Computed values

We ran PBEsol ΔSCF on r2SCAN+rVV10 geometries on a surface Ti atom (bonded to 5 O, and to N of the adsorbate; 0.7 Å below the adsorbate-free surface's top heavy atom) beside intact adsorbed pyridine on clean (101) face of TiO2 in the anatase structure (coverage 0.86 × 10¹⁴ cm⁻²) (remark: its calibration, in a metal, may not carry over; less sure for a transition metal in a compound) and found that its core-level Ti 2p3/2 binding energy (from the vacuum level of the adsorbate-free surface, calibrated to one measured line) is 462.97 eV.